Computed values

Formula  Space group  Theory  Result
Sr2NiIr3Ga4  P-4m2  DFT (r2SCAN)  N_4d(EF) of Sr in states/(eV·Sr atom) 0.25; N_3d(EF) of Ni in states/(eV·Ni atom) 0.35; N_5d(EF) of Ir in states/(eV·Ir atom) 0.39; N_4s(EF) of Ga in states/(eV·Ga atom) 0.059; N_4p(EF) of Ga in states/(eV·Ga atom) 0.30
CsRb2LaF6  C2/m  r2SCAN shifted to the HSE06 gap  long-wavelength limit of the optical refractive index n∞ 1.43; electronic part of the relative permittivity (εel) 2.05; real refractive index (589 nm) 1.44; birefringence in the long-wavelength limit 0.004; birefringence at 589 nm 0.004; reciprocal dispersive power 82
Hf4Bi2AsP  P-3m1  DFT (r2SCAN)  reflectance trough wavelength 480 nm; R at the reflectance dip 43 %
C10H10Na2O8S2  P21/c  r2SCAN+rVV10  S NQCC (absolute value) 1.84 MHz; max. NQR freq. (S) 1.01 MHz
TiVSe3  R-3  r2SCAN shifted to the HSE06 gap  calculated E_onset − Eg 0.13 eV; direct absorption onset at α = 10 μm⁻¹ 1.07 eV; α_direct at λ = 589 nm 32 per μm; theoretical maximum power conversion efficiency of a 0.5 μm thick solar cell from direct absorption 26.0 %
LaYH2I4  P-6m2  r2SCAN+rVV10  number of 5d electrons per lanthanum atom in filled states 2.0; number of 4f electrons per lanthanum atom in filled states 0.2; centroid of the occupied La 4f PDOS (E_VBM = 0) -1.33 eV; number of 4d electrons per yttrium atom in filled states 1.9; number of 1s electrons per hydrogen atom in filled states 1.2; centroid of the occupied H 1s PDOS (E_VBM = 0) -2.25 eV
MnNi4Ga  C2/m  DFT (r2SCAN)  elastic modulus c44 119 GPa; elastic modulus c55 68.7 GPa; elastic modulus c66 116 GPa; elastic modulus c15 29.6 GPa; elastic modulus c25 4.8 GPa; elastic modulus c35 -30.6 GPa
Cs2VTeSe2  C2/m  r2SCAN+rVV10  principal component of the electric field gradient at the vanadium site 5.98 ×10²¹ V/m²; ηQ(V) 0.64; V NQCC (absolute value) 7.52 MHz; max. NQR freq. (V) 1.54 MHz; principal component of the electric field gradient at the tellurium site -7.53 ×10²¹ V/m²; ηQ(Te) 0.32
LaCeSbO2  I4mm  DFT (r2SCAN)  volume 21.7 A^3/atom
Hf5Ru6Ga  Immm  DFT (r2SCAN)  nearest-neighbour bond length d(Hf–Ru) 2.69 Å; nearest-neighbour bond length d(Ru–Ga) 2.77 Å
GaNbO4  C2/m  DFT (r2SCAN)  elastic modulus c46 -5.4 GPa
CaCu3P2  C2/m  DFT (r2SCAN)  ε″ (interband, 3 eV) 13; ε″ (interband, 5 eV) 8.0
Re3Te4Br  P-1  r2SCAN+rVV10  nearest-neighbour bond length d(Re–Br) 2.55 Å; dNN(Re–Re) 2.64 Å; nearest-neighbour bond length d(Re–Te) 2.69 Å
Sc5Ir2Ga5  Immm  DFT (r2SCAN)  ε″ (interband, 0.5 eV) 40; ε″ (interband, 0.75 eV) 27; ε″ (interband, 1 eV) 31; ε″ (interband, 1.25 eV) 26; ε″ (interband, 1.5 eV) 26; ε″ (interband, 2 eV) 19
Ce3AlVS7  P63  DFT (r2SCAN)  volume 22.4 A^3/atom
RbPaAs2O6  R-3  DFT (r2SCAN)  principal component of the electric field gradient at the arsenic site -24.5 ×10²¹ V/m²; ηQ(As) 0.00; As NQCC (absolute value) 184 MHz; max. NQR freq. (As) 92.0 MHz; principal component of the electric field gradient at the oxygen site 9.12 ×10²¹ V/m²; ηQ(O) 0.14
CsRuCl6  R-3m  r2SCAN+rVV10  ⟨q_Bader⟩(Cs) 0.89 e; ⟨q_Bader⟩(Ru) 1.59 e; ⟨q_Bader⟩(Cl) -0.41 e
C13H6F4I2N2S  P-1  r2SCAN+rVV10  number of 2p electrons per carbon atom in filled states 2.5; centroid of the occupied C 2p PDOS (E_VBM = 0) -5.55 eV; number of 1s electrons per hydrogen atom in filled states 0.6; centroid of the occupied H 1s PDOS (E_VBM = 0) -6.54 eV; number of 2p electrons per nitrogen atom in filled states 3.6; centroid of the occupied N 2p PDOS (E_VBM = 0) -6.63 eV
LaRh4Ga6  P-6m2  DFT (r2SCAN)  nearest-neighbour bond length d(Rh–Ga) 2.53 Å; nearest-neighbour bond length d(La–Ga) 3.19 Å
PuZrF6  Fm-3m  DFT (r2SCAN)  Pu-projected spin moment magnitude from a calculation with spin-orbit coupling 4.79 μB; Zr-projected spin moment magnitude from a calculation with spin-orbit coupling 0.17 μB; net μ_spin (SOC) 5.86 μB per formula unit
La3Y3ScSe8  R-3m  r2SCAN+rVV10  reflectance trough wavelength 470 nm; R at the reflectance dip 10 %
Ba2Rh3PdBi4  P-4m2  r2SCAN+rVV10  N_5d(EF) of Ba in states/(eV·Ba atom) 0.49; N_4d(EF) of Rh in states/(eV·Rh atom) 0.78; N_4d(EF) of Pd in states/(eV·Pd atom) 0.34; N_6s(EF) of Bi in states/(eV·Bi atom) 0.048; N_6p(EF) of Bi in states/(eV·Bi atom) 0.52
SrZnSi  P-6m2  DFT (r2SCAN)  nearest-neighbour bond length d(Zn–Si) 2.44 Å; nearest-neighbour bond length d(Sr–Zn) 3.37 Å
KRhGeO4  Imma  hybrid DFT (HSE06)  calculated Eg^dir 3.23 eV; calculated band gap with SOC 3.15 eV